Formula; Space group; Case; Method; Remark; Result
anatase hafnium oxide; I41/amd; (100) surface, 6.0-Å-thick slab; PBE0@PBE; -; IP 8.0 eV
LiAlS2 (lithium aluminum disulfide); R3m; Pb(Al), substitution level 1/7; GGA-PBE; doubtful: it includes the strain energy of another functional's geometry; substitution energy E_sub 2.2 eV